Q: What does PBEsol ΔSCF on r²SCAN+rVV10 geometries give for an N atom (in C10H24N3W; bonded to 2 C and W) of reacted W(NtBu)2(NMe2)2 (split into C10H24N3W (on Mo) and C2H6N (on Mo)) on adsorbate-free Mo (110) facet (adsorption density 0.65 nm⁻²) (remark: not checked against measurements; other products may be lower)?
A: The core-level N 1s binding-energy shift (relative to N bonded to 2 C and W in gaseous W(NtBu)2(NMe2)2, after adding the adsorbate-free surface's work function) is -0.13 eV.

Task: estimate the RPBE on r²SCAN geometries result for the S primary knock-on atom (PKA) in molybdenum disulfide (MoS₂) (2H phase, CN = 3 (Mo), 150-atom supercell, T = 0 K, r2SCAN+rVV10 lattice parameters, v₀ ∥ [-0.11 -0.89 1 -0.55], 104° from a bond axis, miss distance 1.1 Å to the S atom 4.7 Å ahead, single MD trajectory, 14.3 eV PKA) (remark: not checked against measurements).
Answer: energy stored in the relaxed damage 6.38 eV

Q: What does HSE06-D3(BJ)//r²SCAN+rVV10 give for the etch step (*Ge)GeBr3 + F(g) → *Ge• + GeBr3F(g) (F• breaking the last Ge-Ge back bond; once the site has reacted with 2 Br2) on dimer-reconstructed Ge(100)-(2×1) surface with each dimer atom capped by one Br (simulation cell with a 1.28 nm² cross-section parallel to the surface) (remark: not checked against measurements; includes the strain of a crowded layer)?
A: The adsorption energy before reaction (negative if bound) is -0.72 eV.

Task: estimate the r²SCAN+rVV10 result for the ligand transfer F* + SiCl2(CH3)2 → Cl* + SiFCl(CH3)2, which hands Cl to a top Y atom (originally bonded to 3 O and 3 F) on fluorine-terminated bixbyite-type Y₂O₃(111) with a F surface density of 3.1 nm⁻² (simulation cell with a 1.94 nm² cross-section parallel to the surface) (remark: the reagent may bind far more strongly at the surface's O).
Answer: zero-point correction to the activation barrier (from the adsorbed state) -0.01 eV and zero-point correction to the adsorption energy before reaction 0 eV

Q: What does r2SCAN meta-GGA give for N on O's site next to N on O's site in alpha-Al2O3 (R-3c) (charge +1, C1 symmetry, local vibrational mode: the only one, mainly a stretch of N-N) (remark: its lab check passed, but had no case like this)?
A: The isotope shift of the harmonic wavenumber (¹⁵N in place of ¹⁴N at both of the defect's N) is -30.3 cm-1.

Task: estimate the r²SCAN ΔSCF result for Ta on Zr's site next to interstitial H in monoclinic ZrO2 (P21/c) (charge 0, atom: O with 1 Ta at 1.96 Å and 2 Zr at 2.11 to 2.22 Å, 2.0 Å from the defect) (remark: such values missed their lab check).
Answer: core-level O 1s binding-energy shift (relative to the same site in the perfect crystal) 0.34 eV, core-level O 1s binding-energy shift (relative to the mean over O's sites in the perfect crystal) 0.11 eV, initial-state part of the O 1s shift (relative to the same site in the perfect crystal) 0.40 eV and final-state (screening) part of the O 1s shift (relative to the same site in the perfect crystal) -0.06 eV

Q: What does rev-vdW-DF2 give for adsorbed I atom on CH₂CHCH₂-precovered Ir(111), CH₂CHCH₂ precoverage 2.9 × 10¹⁴ cm⁻² (1.03 nm² of surface per periodic cell)?
A: The shortest bond from adsorbate I to surface Ir is 2.77 Å.

Q: What does transition-state theory on rev-vdW-DF2//r²SCAN+rVV10 give for the reaction BCl* → B* + Cl* (decomposition of an adsorbed fragment; the group's Cl moves to a surface Ge atom that is bonded to its site) bridging neighbouring atoms of two dimers in one row (Si and Si) on otherwise clean Si₀.₅Ge₀.₅(001)-(2×1) coherently strained to Si (−2.0% strain) (cell cross-section 2.36 nm² parallel to the surface) (remark: r2SCAN+rVV10 missed its lab check on barriers; a state with two lone dangling bonds may have a lower, spin-polarized form; one random arrangement of the alloy; the reference surface relaxed to a lower form)?
A: The log10 of the rate constant of crossing the barrier in s⁻¹ (400 °C) is 3.0, the log10 of the rate constant of crossing the barrier in s⁻¹ (600 °C) is 5.2, the log10 of the rate constant of crossing the barrier in s⁻¹ (800 °C) is 6.6 and the log10 of the rate constant of crossing the barrier in s⁻¹ (1000 °C) is 7.6.